Computed values

CsLaSTe in R3m, -2.4% biaxial strain in the (0001) plane
functional: CHGNet 0.3.0 (machine-learned potential)
V/N: 36.9 Å³ per atom

CaSc<sub>2</sub>CSn in P4/mmm
functional: PET-OMAD-S (machine-learned potential)
c<sub>44</sub>: 59.24 GPa
ν<sub>H</sub>: 0.166
polycrystalline longitudinal elastic wave velocity v<sub>l</sub>: 6.426 km s⁻¹
polycrystalline transverse sound velocity: 4.066 km s⁻¹
elastic-constant Debye temperature T<sub>D</sub>: 492.4 K